First-principles data

Formula & Symmetry & Functional & Remark & Result \\
\hline
Na$_{3}$PmTb$_{2}$Se$_{6}$ & C2/m, monoclinic & r2SCAN+rVV10 & 4f levels left out & hull distance 1 meV per atom; theoretical density 5.42 g/cm3 \\
RbK2Te3 & Cmcm & r2SCAN+rVV10 & - & E$_{form}$ -0.94 eV/atom \\
La$_{4}$CNCl$_{2}$ & P2/m, monoclinic & r²SCAN & - & bulk resistivity times mean free path along the axis where the product is largest 197 ×10⁻¹⁶ Ω m² \\
SrLa$_{4}$Cr$_{5}$O$_{15}$ & C2/m, monoclinic & r2SCAN+U & - & average Bader volume of Sr 15.5 Å^3; average Bader volume of La 17.3 Å^3; average Bader volume of Cr 6.9 Å^3; average Bader volume of O 11.3 Å^3 \\
YMgPt & Pnma & r²SCAN & - & yttrium 4d density of states at the Fermi energy per eV per yttrium atom 0.74; platinum 5d density of states at the Fermi energy per eV per platinum atom 0.13 \\
double perovskite cesium sodium yttrium fluoride & - & r²SCAN & - & CBM effective mass 0.47 m_e \\
W$_{2}$RhPt$_{5}$ & Amm2, orthorhombic & r²SCAN & - & bare conduction-electron plasma energy E$_{p}$ 3.83 eV; minimum principal-axis bare plasma energy ħω_p,min 2.46 eV; solar absorptance α$_{s}$ (opaque) 37 %; luminous transmittance T$_{lum}$ for a 10 nm thin film 12 %; spectral width of the indefinite-permittivity range 0.00 eV; ⟨ε$_{2}$^inter⟩ (800–2500 nm) 51 \\
Cs$_{4}$PbSn$_{3}$Cl$_{12}$ & Im$\bar{3}$m, cubic & r2SCAN+rVV10 & - & (V$_{xx}$ − V$_{yy}$)/V$_{zz}$ at the Sn site 0.00 \\
Sr$_{2}$CoRhO$_{6}$ & C2/m, monoclinic & r2SCAN+U & - & electric field gradient V$_{zz}$ at Sr -2.66 ×10²¹ V/m²; (V$_{xx}$ − V$_{yy}$)/V$_{zz}$ at the Sr site 0.35; size of the Sr NMR quadrupolar coupling C$_{Q}$ 19.6 MHz; highest nuclear quadrupole resonance frequency of strontium 3.24 MHz; electric field gradient V$_{zz}$ at Co 12.1 ×10²¹ V/m²; (V$_{xx}$ − V$_{yy}$)/V$_{zz}$ at the Co site 0.12 \\
Sr3In9Ga2 & Immm & r²SCAN & - & number of 4p electrons per gallium atom in filled states 2.0; band center ε_4p − E$_{F}$ of occupied Ga states -3.11 eV \\
CsCr(PO4)2 & P-3 & HSE & - & calculated band gap E$_{g}$ 0.00 eV \\
Nd$_{2}$Ni$_{2}$Al & Immm, orthorhombic & r²SCAN & - & bare conduction-electron plasma energy E$_{p}$ 3.70 eV; minimum principal-axis bare plasma energy ħω_p,min 3.35 eV; lowest plasmon excitation energy 13.08 eV; LSPR quality factor −ε′/ε″ (λ = 633 nm) 0.10; solar absorptance α$_{s}$ (opaque) 39 %; luminous transmittance T$_{lum}$ for a 10 nm thin film 21 % \\